Formula	Symmetry	Case	Functional	Remark	Result	expt.
GaIn₂YO₆	R3	-	r2SCANh	-	theoretical minimum direct energy gap 3.554 eV	-
TiFeTe4	P2/m	-3% biaxial strain in the (100) plane	rVV10	-	net spin moment 0.00 μB/atom	-
La3Mg	Pm-3m	-	DFT-LDA	-	formation energy per atom -0.05 eV/atom	-
Ti₄CN₃	C2/m	uniaxially strained by -0.8% along [100]	GFN1-xTB (tight binding)	-	V/N 9.3 Å3/atom	-
TiWO5	I4mm	-	GGA-PBEsol	doubtful	directional harmonic mean hole mass ⟨1/mh*⟩⁻¹ 1.419 m_0	-
Pd₂Pt₂Co₃	I4/mmm	-	GGA-PBE	-	net spin moment 0.92 μB/atom	-
MnBr₂	C2/m	at a pressure of 1 GPa	rev-vdW-DF2	-	lattice constant a 6.565 Å; length of lattice vector b 3.790 Å; c lattice constant 6.058 Å; density 4.731 g/cm^3; average nearest-neighbor distance 2.659 Å; shortest Br nearest-neighbour distance 2.659 Å	MnBr2 (hexagonal, P-3m1) at ambient pressure: density = 4.38 g/cm³
Al₂Ni	I4/mmm	+1% (001) biaxial strain	DFT-LDA	-	DOS near EF (about ±0.2 eV) 0.251 states/eV per atom; ⟨vF⟩ 8.390 10⁵ m/s	-
beta-FeB	Pnma	-0.8% biaxial strain in the (001) plane	GGA-PBEsol	-	distance from boron to the furthest atom in its first coordination sphere 1.784 Å; strain perpendicular to the (001) plane 0.659 %	-
Sn₃MgO₄	-	2D form	PBEsol+U	doubtful	E_vac − E_CBM 2.77 eV	-
cubic perovskite HfCaO₃	Pm-3m	-	GGA-PBE	-	me* 0.52 m_0	-
ordered WS₁.₅Se₀.₅	-	2D form	HSEsol	-	theoretical E_gap 2.35 eV	-
SnNiAg₂	Pmmn	at a pressure of 5 GPa	GGA-PBEsol	-	V/N 15.6 Å3/atom	-
Zn4SSe2Te	P3m1	-	GGA-PBEsol	-	bulk modulus 62 GPa	-
K3SbS4	Cmc21	+1% biaxial strain in the (001) plane	GGA-PBE	-	distance from sulfur to the furthest atom in its first coordination sphere 2.377 Å; strain perpendicular to the (001) plane -0.413 %	-
SnFe₄Ti₂C	P4/mmm	-	GGA-PBE	-	frequency of the lowest Γ-point optical mode (negative values denote imaginary frequencies) -294.6 cm⁻¹	-